CaTe3 (P4/mmm, tetragonal), wavelength: 633, thickness: 10 | PBEsol | chroma C*: 34 | share of sunlight that a flat surface absorbs: 19 % | transmittance of daylight through a film 10 nm thick: 73 % | width of the hyperbolic range of photon energy: 0.00 eV | contrast of the reflectance between polarisations at 633 nm: 8 points
Ca2Tl8N (P-3m1, trigonal), wavelength: 633, thickness: 10 | r2SCAN+rVV10 | chroma C*: 4 | share of sunlight that a flat surface absorbs: 25 % | transmittance of daylight through a film 10 nm thick: 20 % | width of the hyperbolic range of photon energy: 0.03 eV | contrast of the reflectance between polarisations at 633 nm: 0 points